substitutional Sc on Al sites at the Al3Sc(111)/TaN(0001) interface (WC-type TaN, Ta-terminated), TaN strained -1.6% and -1.6% to fit a 1:4 surface-cell match at 0°, antisite density one per 0.87 nm² | PBEsol (remark: the same calculation in r2SCAN missed its lab check; an idealized interface, with no sites tried inside the TaN; the conductor would break within itself first) | Rice–Wang ΔW_sep per antisite atom (Al3Sc fracture surface, < 0 embrittling) -0.61 eV
the reaction Al(CH3)Cl2* → AlCl2* + CH3* on Al-terminated Al3Ta(110) | harmonic transition-state theory on r2SCAN+rVV10//rev-vdW-DF2 (remark: the same calculation in rev-vdW-DF2 missed its lab check on barriers; the saddle has no imaginary mode on a rigid slab) | base-10 logarithm of the forward reaction rate constant in s⁻¹ at 200 °C 3.7 | base-10 logarithm of the forward reaction rate constant in s⁻¹ at 300 °C 5.2 | base-10 logarithm of the forward reaction rate constant in s⁻¹ at 400 °C 6.3 | log10(k_rev/s⁻¹) at 300 °C, per site at unit coverages 10.9 | base-10 logarithm of the reactive sticking coefficient at 300 °C 0.0
interstitial H near the interface of amorphous HfO2 on amorphous InGaZnO4, 1.0 Å into the amorphous InGaZnO4 from interface 1, bonded to 1 O at charge +1, bonded to 1 In + 1 Zn at charge -1 | HSE06 (remark: one site in one model; shallow levels aren't counted) | stable charge state across the a-InGaZnO4 band gap 1 e
oxygen interstitial defect in a-In-Ga-O, In/Ga = 1/1, at a site where it rests at charge 0 as a peroxide ion, with O bonded to Ga at 1.89 Å, In at 2.21 Å, and O bonded to In at 2.15 Å, Ga at 2.27 Å, In at 2.37 Å, Fermi level at the conduction band minimum, against ½O2 | DD-PBE0 (remark: a learned potential made the glass; not checked against measurements, and a related check on crystals missed; a single hole may be bound too weakly; one site in one model) | energy of formation for charge state -1 0.17 eV
clean Ru(0001), reaction ZnEt* → Zn* + Et* (further dissociation; following ZnEt2 → ZnEt* + Et*; the grafted Zn is bonded to three Ru of the surface), 1.01 nm² slab cell | r2SCAN+rVV10 | transition-state Bader charge of the reacting Ru atom 0.00 e | transition-state Bader charge of the reacting Zn atom 0.42 e | transition-state Bader charge of the reacting C atom -0.33 e
acetylacetone (enol) adsorbed on chlorinated monoclinic HfO2(-111), with 2.3 terminal Cl and 6.9 bridging Cl per nm², adsorbed as the whole molecule, 0.76 per square nanometre | ωB97M-V//r2SCAN+rVV10 (remark: not checked against measurements) | E_slab+ads − E_slab − E_ads,free -0.64 eV
loss of one H atom from adsorbed SiHF to the surface, forming SiF* and H*, on Si-terminated Mo3Si(110) | rev-vdW-DF2 (remark: not checked against measurements) | ΔE of reaction with adsorbates at infinite separation 0.25 eV
tantalum mononitride (TaN) (P-6m2), vacancy-assisted nickel migration, substitutional on the Ta site, paired with V_Ta | RPBE on r2SCAN geometries (remark: not checked against measurements) | solute–vacancy binding energy (positive = attractive) 0.46 eV
lone Cu adatom on the Si-alloyed W(110) surface, with Si in 25% of top-layer sites | PBEsol (remark: the same calculation in r2SCAN+rVV10 missed its lab check on metal adatoms; the added element's arrangement is assumed) | adatom adsorption energy E_ads (gas-phase atom as zero, negative if bound) -3.854 eV
amorphous HfF4, reaction Hf* + 4 F* + 2 SiCl4(g) → Hf vacancy + HfF2Cl2(g) + 2 SiFCl3(g) at a top Hf atom (originally bonded to 6 F), 1.39 nm² cell | HSE06-D3(BJ)//r2SCAN+rVV10 (remark: r2SCAN+rVV10 missed its lab check on which materials etch; one site of one small amorphous model) | overall energy of reaction per atom etched 2.10 eV
bare, unpassivated (110) NiAl, Cl atom (bonded to W, and to Al of the surface; one of 4 alike) of intact adsorbed WCl5, θ = 1.08 nm⁻² | r2SCAN on r2SCAN+rVV10 geometries | ground-state QTAIM charge of Cl -0.71 e
hydroxylated (101) face of α-cristobalite (SiO2) bearing 4.9 Q³ silanols per nm², etch step (*O)3HfF + HF(g) → (*O)2HfF2···*OH (HF adding across the Hf-O back bond; Hf in place of the reacting Si atom), periodic slab with a lateral area of 1.63 nm² | r2SCAN+rVV10 | ΔE_ZPE, adsorbed reactant to TS -0.01 eV | ΔE_ZPE of the transition state vs. separated reactants 0.03 eV | ZPE correction to the reactant adsorption energy 0.05 eV | ZPE correction to the reaction energy (separated reactants → product) 0.11 eV
gaseous methylsilane (SiH3Me), C atom (bonded to 3 H and Si), in the isolated-molecule limit | HSE06 ΔSCF on r2SCAN+rVV10 geometries | C 1s BE (vs. E_vac, one-point calibration to experiment) 290.43 eV | EB(C 1s) − EB(C 1s of C bonded to 4 H in gas-phase CH4) -0.41 eV
corundum-type gallium(III) oxide, silicon substitutional on gallium, 1×10²⁰ cm⁻³ of defects in the +1 charge state, neglecting phonon-carrier scattering | HSE06 (partly with r2SCAN force constants) + T-matrix and Boltzmann transport (remark: the same calculation in r2SCAN missed its lab check on dopants that give free carriers) | mean phonon-defect scattering rate at 1.5 THz (mass perturbation only) 0.084 ns⁻¹ | mean phonon-defect scattering rate at 2 THz (mass perturbation only) 0.28 ns⁻¹ | mean phonon-defect scattering rate at 3 THz (mass perturbation only) 1.6 ns⁻¹ | mean phonon-defect scattering rate at 4 THz (mass perturbation only) 7.8 ns⁻¹ | mean phonon-defect scattering rate at 6 THz (mass perturbation only) 32 ns⁻¹ | mean phonon-defect scattering rate at 8 THz (mass perturbation only) 41 ns⁻¹
reaction HfCl4(thf)(g) + e⁻ → HfCl3(thf)(g) + Cl⁻(g), thf: tetrahydrofuran | B2GP-PLYP-D3(BJ)//ωB97X-D3(BJ) (remark: not checked against measurements) | 0 K thermochemical threshold energy 1.73 eV
pair of neutral Zn and Re atoms in vacuum, spin-polarized (unrestricted), lowest state found | scalar-relativistic r2SCAN | expectation value of S² at a separation of 0.8 Å 0.76 | expectation value of S² at a separation of 0.9 Å 0.76 | expectation value of S² at a separation of 1 Å 0.76 | expectation value of S² at a separation of 1.1 Å 0.77 | expectation value of S² at a separation of 1.2 Å 0.78 | expectation value of S² at a separation of 1.3 Å 0.78